Calculated properties

formula & system & method & remark & result \\
\hline
substitutional nitrogen (N_O) with additional hydrogen near the a-Al$_{2}$O$_{3}$/a-InGaZnO$_{4}$ heterointerface & 6.6 Å into the a-InGaZnO$_{4}$ from interface 2 & r²SCAN & one site in one model; the passivant doesn't stay bonded at the defect; includes a wider rearrangement of the stack; not checked against measurements & hydrogen binding energy (positive when bound, relative to the free atom) for a charge-conserving reaction at q = 0 4.69 eV \\
V_N + H near the Si$_{3}$N$_{4}$/Si(001) interface & 3.7 Å into the a-Si$_{3}$N$_{4}$ from interface 1 & r²SCAN & one site in one model; the passivant doesn't stay bonded at the defect; its depth differs with its charge; not checked against measurements & hydrogen binding energy (positive when bound, relative to the free atom) for a charge-conserving reaction at q = +1 2.32 eV \\